Calculated properties

amorphous phase of In-Ga-Zn-O with 5:1:3 cation stoichiometry, O atom (bonded to 2 In and 2 Zn at 1.96 to 2.18 Å), defect-free quenched configuration #2 / HSE06 on r2SCAN geometries (remark: such values missed their lab check; a learned potential made the glass; the sign means little, as η is near 1) / quadrupole coupling C_Q of ¹⁷O: 1.92 MHz
amorphous InGaZnO4, O atom (bonded to 2 In and 1 Ga; 3.04 Å from the defect) at an O vacancy (charge +2; the missing O was bonded to 2 In and 1 Zn; nearest metals In at 2.2 Å, Ga at 2.4 Å, Zn at 2.7 Å, Ga at 3.0 Å and In at 3.0 Å) / HSE06 on r2SCAN geometries (remark: such values missed their lab check; a learned potential made the glass) / quadrupole coupling C_Q of ¹⁷O: 6.11 MHz
amorphous phase of In-Ga-Zn-O with 10:1:1 cation stoichiometry, O atom (bonded to 4 In; 2.72 Å from the defect) at an O vacancy holding one H (charge +1; as H on metal; the missing O was bonded to 3 In; nearest metals In at 2.1 Å, In at 2.3 Å, In at 2.4 Å, In at 2.9 Å and Zn at 3.2 Å) / HSE06 on r2SCAN geometries (remark: such values missed their lab check; a learned potential made the glass) / quadrupole coupling C_Q of ¹⁷O: 4.67 MHz
amorphous In-Ga oxide (In:Ga = 1:1), O atom (of a hydroxyl; neighbours Ga at 2.13 Å (which has 5 O), In at 2.24 Å (5 O), In at 2.36 Å (6 O), In at 2.57 Å (6 O); H at 1.011 Å; 1.01 Å from the defect) at interstitial H (charge -1; as a hydroxyl; nearest metals Ga at 2.5 Å, In at 2.6 Å, In at 2.8 Å, In at 2.9 Å and In at 3.0 Å) / LAK on r2SCAN geometries (remark: such values missed their lab check; a learned potential made the glass; metals trap two of the electrons, and in HSE06 such forms are almost never as stable as charge +1; includes a lasting rearrangement of the glass) / quadrupole coupling C_Q of ¹⁷O: -4.49 MHz / field-gradient asymmetry η: 0.55
amorphous phase of In-Ga-Zn-O with 1:1:2 cation stoichiometry, O atom (bonded to 1 In, 1 Ga and 2 Zn; 2.74 Å from the defect) at an O vacancy holding one H (charge +1; as H on metal; the missing O was bonded to 2 Ga and 1 Zn; nearest metals Ga at 1.7 Å, Ga at 1.9 Å, Zn at 2.0 Å, In at 3.2 Å and Zn at 3.4 Å) / HSE06 on r2SCAN geometries (remark: such values missed their lab check; a learned potential made the glass) / quadrupole coupling C_Q of ¹⁷O: -2.82 MHz
amorphous In-Ga-Zn oxide (In:Ga:Zn = 3:1:2), O atom (neighbours Zn at 1.97 Å (which has 5 O), In at 2.10 Å (5 O), In at 2.18 Å (5 O), In at 2.27 Å (5 O); 2.55 Å from the defect) at an O vacancy holding one H (charge +1; as H on metal; the missing O was bonded to 4 In; nearest metals In at 2.1 Å, In at 2.3 Å, In at 2.3 Å, In at 2.5 Å and Ga at 3.5 Å) / DFT-r2SCAN (remark: such values missed their lab check; a learned potential made the glass; the sign means little, as η is near 1) / quadrupole coupling C_Q of ¹⁷O: 3.21 MHz / field-gradient asymmetry η: 0.90
amorphous phase of In-Ga-Zn-O with 2:1:1 cation stoichiometry, O atom (bonded to 4 In; 2.73 Å from the defect) at an O vacancy holding one H (charge -1; as H on metal; the missing O was bonded to 3 In and 1 Zn; nearest metals Zn at 1.8 Å, In at 2.2 Å, In at 2.7 Å, In at 2.8 Å and In at 3.4 Å) / LAK on r2SCAN geometries (remark: such values missed their lab check; a learned potential made the glass; it may ionize in a larger cell; metals trap two of the electrons, and in HSE06 such forms are almost never as stable as charge +1) / quadrupole coupling C_Q of ¹⁷O: 3.99 MHz
non-crystalline Ga-Zn oxide of metal composition Ga:Zn = 1:1, O atom (bonded to 1 Ga and 3 Zn; to 1 Ga and 2 Zn without the defect; 2.78 Å from the defect) at interstitial H (charge +1; as a hydroxyl; nearest metals Zn at 2.4 Å, Zn at 2.4 Å, Zn at 2.5 Å, Ga at 2.6 Å and Ga at 2.7 Å) / LAK on r2SCAN geometries (remark: such values missed their lab check; a learned potential made the glass; includes a lasting rearrangement of the glass; the sign means little, as η is near 1) / quadrupole coupling C_Q of ¹⁷O: -3.40 MHz
amorphous In-Ga-Zn oxide (In:Ga:Zn = 4:2:3), O atom (bonded to 1 In and 3 Zn; 3.49 Å from the defect) at interstitial H (charge +1; as a hydroxyl; nearest metals Ga at 2.3 Å, Zn at 2.4 Å, Ga at 2.8 Å, In at 3.1 Å and Zn at 3.2 Å) / LAK on r2SCAN geometries (remark: such values missed their lab check; a learned potential made the glass) / quadrupole coupling C_Q of ¹⁷O: 2.52 MHz
amorphous phase of In-Ga-Zn-O with 3:1:1 cation stoichiometry, O atom (bonded to 2 In, 1 Ga and 1 Zn; 3.29 Å from the defect) at an O vacancy (charge 0; the missing O was bonded to 2 In and 1 Zn; nearest metals In at 1.7 Å, Zn at 1.8 Å, In at 1.9 Å, In at 3.3 Å and Zn at 3.3 Å) / HSE06 on r2SCAN geometries (remark: such values missed their lab check; a learned potential made the glass; it may ionize in a larger cell; includes a lasting rearrangement of the glass) / quadrupole coupling C_Q of ¹⁷O: -2.58 MHz
non-crystalline In-Ga oxide of metal composition In:Ga = 1:5, O atom (bonded to 2 In and 2 Ga at 1.84 to 2.64 Å), defect-free quenched configuration #2 / LAK on r2SCAN geometries (remark: such values missed their lab check; a learned potential made the glass; the sign means little, as η is near 1) / quadrupole coupling C_Q of ¹⁷O: -2.69 MHz
amorphous phase of In-Ga-Zn-O with 1:2:1 cation stoichiometry, O atom (bonded to 2 In, 1 Ga and 1 Zn; 3.95 Å from the defect) at interstitial H (charge -1; as a hydroxyl; nearest metals Zn at 2.3 Å, Ga at 2.4 Å, Zn at 2.9 Å, In at 2.9 Å and Ga at 3.0 Å) / DFT-r2SCAN (remark: such values missed their lab check; a learned potential made the glass; metals trap two of the electrons, and in HSE06 such forms are almost never as stable as charge +1; includes a lasting rearrangement of the glass) / quadrupole coupling C_Q of ¹⁷O: 3.42 MHz / field-gradient asymmetry η: 0.89
amorphous Ga2O3, O atom (bonded to 4 Ga; 3.26 Å from the defect) at an O vacancy (charge 0; the missing O was bonded to 2 Ga; nearest metals Ga at 1.3 Å, Ga at 1.6 Å, Ga at 3.0 Å, Ga at 3.5 Å and Ga at 3.7 Å) / LAK on r2SCAN geometries (remark: such values missed their lab check; a learned potential made the glass; includes a lasting rearrangement of the glass) / quadrupole coupling C_Q of ¹⁷O: -4.24 MHz
non-crystalline In-Ga oxide of metal composition In:Ga = 1:2, O atom (bonded to 1 In and 2 Ga; 2.95 Å from the defect) at interstitial H (charge -1; as H on metal; nearest metals In at 1.8 Å, Ga at 2.1 Å, Ga at 3.1 Å, Ga at 3.4 Å and Ga at 3.7 Å) / LAK on r2SCAN geometries (remark: such values missed their lab check; a learned potential made the glass; usually not the lowest form at this charge) / quadrupole coupling C_Q of ¹⁷O: 4.63 MHz
non-crystalline In-Ga oxide of metal composition In:Ga = 3:1, O atom (bonded to 2 In and 2 Ga at 1.87 to 2.64 Å), defect-free quenched configuration #2 / LAK on r2SCAN geometries (remark: such values missed their lab check; a learned potential made the glass) / quadrupole coupling C_Q of ¹⁷O: 3.52 MHz
amorphous phase of In-Ga-Zn-O with 5:1:6 cation stoichiometry, O atom (bonded to 1 In, 1 Ga and 2 Zn; 2.84 Å from the defect) at an O vacancy holding one H (charge +1; as H on metal; the missing O was bonded to 1 In, 1 Ga and 2 Zn; nearest metals Zn at 1.9 Å, In at 2.0 Å, Ga at 2.9 Å, Zn at 3.5 Å and Zn at 3.6 Å) / HSE06 on r2SCAN geometries (remark: such values missed their lab check; a learned potential made the glass; includes a lasting rearrangement of the glass) / quadrupole coupling C_Q of ¹⁷O: 1.76 MHz
amorphous phase of In-Ga-Zn-O with 2:2:1 cation stoichiometry, O atom (bonded to 2 In and 1 Ga; 3.25 Å from the defect) at interstitial H (charge +1; as a hydroxyl; nearest metals Ga at 2.3 Å, Ga at 2.4 Å, Ga at 2.6 Å, Zn at 2.7 Å and In at 2.7 Å) / DFT-r2SCAN (remark: such values missed their lab check; a learned potential made the glass) / quadrupole coupling C_Q of ¹⁷O: 4.29 MHz / field-gradient asymmetry η: 0.30
amorphous In-Ga-Zn oxide (In:Ga:Zn = 3:2:1), O atom (bonded to 3 In and 1 Ga at 1.87 to 2.40 Å), defect-free, quenched sample 1 / HSE06 on r2SCAN geometries (remark: such values missed their lab check; a learned potential made the glass) / quadrupole coupling C_Q of ¹⁷O: -2.64 MHz